ZrPtAl in No. 189 by r²SCAN => intrinsic resistivity at 300 K 61.2 μΩ·cm
LuTiNbO6 in No. 146 by HSE06 => total (electronic + ionic) dielectric constant 33.7
Ca2InH2 in No. 139 by GGA-PBEsol => formation energy per atom -0.53 eV atom⁻¹
Zn2As2O7 in No. 12 by a calculation of effective masses (r2SCAN on HSE06's structure, without spin-orbit coupling) => hole effective mass in the lightest direction 0.92 mₑ, highest hole effective mass in any crystal direction 7.14 mₑ, VB1–VB2 splitting at the VBM 0.62 eV, closest approach in energy of the next band to the lowest conduction band in the vicinity of the CBM 4.37 eV, minimum splitting between the top two valence bands near the VBM 0.48 eV
SrGeH in Cmcm by r²SCAN => mass per unit volume 4.34 g/cc, energy above the convex hull of competing phases 31 meV atom⁻¹, cohesive energy of the solid 3.26 eV atom⁻¹, density of states at the Fermi level 0.24 per eV per atom
LuPd2Cd in No. 225 by r²SCAN => mass per unit volume 11.33 g/cc, energy above the convex hull of competing phases -6 meV atom⁻¹, cohesive energy of the solid 4.17 eV atom⁻¹, density of states at the Fermi level 0.47 per eV per atom
ilmenite-type ZnGeO3 by r²SCAN => highest hole effective mass in any crystal direction 4.60 mₑ, VB1–VB2 splitting at the VBM 0.33 eV, smallest vertical energy difference between the electron band and the next band near the CB edge 3.65 eV, minimum splitting between the top two valence bands near the VBM 0.00 eV
KNbTeO6 in Pnma by r²SCAN => formation energy per atom -2.04 eV atom⁻¹
CaBi in No. 194 by GGA-PBEsol => mass per unit volume 6.13 g/cc, density of states at the Fermi level 0.27 per eV per atom
CsRbGe2Br6 in No. 146 by r²SCAN => mass per unit volume 3.84 g/cc, energy above the convex hull of competing phases 8 meV atom⁻¹, cohesive energy of the solid 2.93 eV atom⁻¹
CuTeI in No. 14 by r2SCAN+rVV10 => electron DOS mass 0.98 mₑ, effective electron mass mn* in the direction of lowest mass 0.34 mₑ, heaviest principal electron mass 1.44 mₑ, interband spacing to the next-higher band at the electron band edge 0.60 eV, m*_DOS,h 2.74 mₑ, hole effective mass in the lightest direction 0.72 mₑ
Ca4IrN3 in No. 11 by r2SCAN+rVV10 => plasma frequency anisotropy ωp,max/ωp,mid 20.0
Zn2(TeO3)Cl2 in No. 11 by r2SCAN+rVV10 (remark: without LO-TO splitting) => maximum zone-center phonon frequency (no LO-TO splitting) 754 cm⁻¹
YIrC in No. 198 by r²SCAN => V/N 15.3 Å³ per atom
Lu5Ir2Si2Te4 in No. 6 by r²SCAN => mass per unit volume 9.21 g/cc, energy above the convex hull of competing phases 69 meV atom⁻¹, cohesive energy of the solid 5.47 eV atom⁻¹, density of states at the Fermi level 0.38 per eV per atom
Zn3In2Ge3N8 in No. 7 by r²SCAN => theoretical direct gap Eg^dir 1.42 eV
Sr2H3Br in No. 164 by r²SCAN => V/N 18.1 Å³ per atom
SrCuTeF in No. 11 by HSE06 => theoretical direct gap Eg^dir 2.55 eV
K2TlAsS3 in No. 198 by r2SCAN+rVV10 => energy above the convex hull of competing phases 1 meV atom⁻¹
cuprite (Cu2O) by r²SCAN => formation energy per atom -0.49 eV atom⁻¹ [expt.: formation enthalpy -40.3 kcal/mol (cuprite, 298 K)]
Dy3Pt4Ga4 in Immm by a learned potential, quasi-harmonic to first order, on a structure that the potential relaxed and DFT didn't => average linear thermal expansion coefficient at room temperature (machine-learning potential) 11.5 ppm/K, average coefficient of linear thermal expansion between 300 and 1000 K from a machine-learned interatomic potential 11.8 ppm/K, Grüneisen γ (300 K, ML potential) 2.07, MLIP-predicted isochoric thermal pressure coefficient at room temperature 4.49 MPa/K, linear thermal expansion coefficient along the a axis at room temperature from a machine-learning potential 16.5 ppm/K, linear thermal expansivity parallel to b at room temperature (machine-learned force field) 10.6 ppm/K
AgAuZn2 in No. 225 by PBEsol, quasi-harmonic to first order => mean linear thermal expansivity at room temperature calculated with the PBEsol functional 21.1 ppm/K, mode-averaged Grüneisen parameter at room temperature calculated with the PBEsol functional 3.02
Zn2P2Se6 in No. 162 by HSE06 => theoretical energy gap 1.96 eV
fluorite-type CoSi2 by GGA-PBEsol => mass per unit volume 5.10 g/cc, density of states at the Fermi level 0.33 per eV per atom [expt.: density 4.95 g/cm³ (cubic)]